DFT results

r2SCAN with semicore states predicts that an O atom (bonded to 1 In and 2 Ga at 1.90 to 2.09 Å) in amorphous oxide of In and Ga in the atomic ratio 1:2 (defect-free, melt-quenched sample 8) (remark: such values missed their lab check; a learned potential made the glass) has a ¹⁷O quadrupolar coupling constant C_Q of 4.93 MHz.
r2SCAN+rVV10 predicts that the band of the Ru-C stretch of CH bonded to two C and Ru (mixed with the skeletal bend at CH bonded to two C and Ru; the higher in wavenumber of 2 such; one mode per cell) at the reacting site after the step Ru(chd)(CO)3 → Ru(chd)(CO)2* + CO (chd = 1,3-cyclohexadiene) on α-Al<sub>2</sub>O<sub>3</sub>(0001) (hydroxylated, bridging OH: 15.3 nm⁻²) (simulation cell of 1.4 nm²) (remark: the product may have lower forms; less sure, as it couples to atoms that were held) has a proportion of the band due to the named motion of 28 %.
HSE06-D3(BJ) on r2SCAN+rVV10 geometries gives one H2O molecule on free-standing monolayer h-BN with a triangular 16-atom hole (ten B and six N) whose 12 rim atoms are replaced by O (the relaxed defect's two sides differ, and one is called the upper, in its well within the opening) a computed HOMO–LUMO gap at the Γ point in a periodic sheet of 112 atoms of 6.04 eV.
rev-vdW-DF2 predicts that the band of the Si-O stretch of O bonded to Ga and Si (one mode per cell) at the reacting site before the step O-SiH2(NEt2)* + H2O → O-SiH2(OH)* + HNEt2 (earlier: SiH2(NEt2)2 binds at O-H and loses NEt2 as HNEt2) on amorphous InGaZnO4 with 6.9 OH per nm² (1.2 nm² cell) (remark: one small patch, and a learned potential made the glass) has an average length of the stretching bonds of 1.639 Å.
rev-vdW-DF2 predicts that the band of the bend of SiH bonded to three Si (4 modes per cell) at the reacting site after the step B2H6(g) → BH3* + BH3(g) (at two neighbouring top atoms (bare Si and bare Si)) on otherwise H-covered Si(111) (1.2 nm² cell) (remark: not checked against measurements; the product may have lower forms) has an absolute IR intensity A per cell (E-field perpendicular to the surface) of 0.2 km/mol.
DFT-HSE06 gives the Te–Ga complex (TeAs–GaAs) in gallium arsenide (GaAs) (minimum-energy configuration at every charge state) (remark: the spin is unsure) a lowest principal value of the defect elastic dipole, q = +1, Fermi energy at the valence-band maximum (expansion positive) of 4.2 eV, an intermediate principal value of the elastic dipole tensor (positive = expansive) for charge state +1, Fermi level at the VBM of 12.4 eV and a largest principal value of the elastic dipole tensor in charge state +1 with the Fermi level at the VBM (positive for lattice expansion) of 13.0 eV.
harmonic transition-state theory on optB88-vdW//rev-vdW-DF2 predicts that the reaction Co(acac)2* → Co(acac)* + acac* on Co/Si-terminated CoSi(100) precovered with 3.8 I per nm² (1.56 nm² cell, acac: acetylacetonate) (remark: the same calculation in rev-vdW-DF2 missed its lab check on clean surfaces' barriers; the surface itself rearranges; the search may have missed a lower arrangement of the layer; a lower path may have been missed; only an estimate, as no saddle converged; may be too fast, as any rise to the separated fragments isn't counted) has a log10 of the reactive uptake coefficient at 300 °C, excluding site blocking by the layer of 0.0.
r2SCAN on rescaled PBEsol geometries predicts that a freestanding (111) thin film (t = 4 nm) of cobalt (Co) [Fm-3m, cubic] (20-layer slab at 300 K, current in the [1-21] direction) (remark: not checked against measurements; a lower magnetic state may have been missed) has a G<sub>ball</sub>/W of 56.4 G₀/nm, a ballistic conductance per unit area of 1.08 ×10¹⁵ S/m², a ballistic conductance per unit area relative to bulk of 0.850, a conductivity relative to bulk at the same constant relaxation time of 0.861 and a majority-spin fraction of the ballistic conductance of 49 %.